DFT results

r2SCAN molecular dynamics run on dimerized Si(100) (2×1) with a single F chemisorbed on every dimer atom, one impact of a neutral 25 eV Ar atom, incident along the normal, aimed at a point 0.1 Å from the highest atom, which is F, on a line that passes 0.11 Å from F 1.5 Å above the top and 0.60 Å from Si at the top, slab at 0 K, depths below the host's highest atom, negative above it (remark: one trajectory, not a mean) finished: lattice kinetic energy of the slab at time 88.1 fs = 12.10 eV, lattice kinetic energy of the slab at time 129.5 fs = 5.71 eV, lattice kinetic energy of the slab at time 213.5 fs = 9.02 eV, lattice kinetic energy of the slab at time 294.3 fs = 8.91 eV, lattice kinetic energy of the slab at time 387.3 fs = 7.38 eV, lattice kinetic energy of the slab at time 441.3 fs = 6.56 eV
r2SCAN molecular dynamics run on structurally rearranged amorphous Si₃N₄ surface bearing NH₂ and NH groups, one impact of a neutral 25 eV Ar atom, incidence ⊥ surface, N 1.12 Å off the incident axis at depth 4.2 Å, Si 0.41 Å off it at depth 5.2 Å, slab T = 0 K, depth from the top host atom (+ below, − above) (remark: the total energy wasn't well conserved; one trajectory, not a mean; a learned potential made the glass) finished: lattice kinetic energy of the slab at time 37.5 fs = 1.05 eV, lattice kinetic energy of the slab at time 41.9 fs = 3.44 eV, lattice kinetic energy of the slab at time 71.9 fs = 7.75 eV, lattice kinetic energy of the slab at time 127.4 fs = 9.30 eV, lattice kinetic energy of the slab at time 184.4 fs = 6.10 eV, lattice kinetic energy of the slab at time 233.9 fs = 6.69 eV
r2SCAN molecular dynamics run on clean (100) surface of tungsten, one impact of a neutral 15 eV He atom, incidence ⊥ surface, two top-layer W atoms 1.21 and 1.58 Å off the incident axis, slab T = 0 K, depth from the top host atom (+ below, − above) (remark: one trajectory, not a mean) finished: lattice kinetic energy of the slab at time 18.2 fs = 0.80 eV, lattice kinetic energy of the slab at time 22.2 fs = 1.41 eV, lattice kinetic energy of the slab at time 28.8 fs = 2.44 eV, lattice kinetic energy of the slab at time 38.3 fs = 3.44 eV, lattice kinetic energy of the slab at time 44.7 fs = 3.19 eV, lattice kinetic energy of the slab at time 50.6 fs = 2.79 eV
r2SCAN molecular dynamics run on MoS₂ (monolayer), one impact of a neutral 25 eV Ar atom, incident along the normal, on a line that passes 0.98 Å from S at the top and 1.12 Å from Mo 1.6 Å below the top, slab at 0 K, depths below the host's highest atom, negative above it (remark: one trajectory, not a mean) finished: lattice kinetic energy of the slab at time 72 fs = 7.82 eV, lattice kinetic energy of the slab at time 92.3 fs = 4.32 eV, lattice kinetic energy of the slab at time 109.3 fs = 5.18 eV, lattice kinetic energy of the slab at time 140 fs = 9.43 eV, lattice kinetic energy of the slab at time 155.1 fs = 11.53 eV, lattice kinetic energy of the slab at time 196 fs = 8.72 eV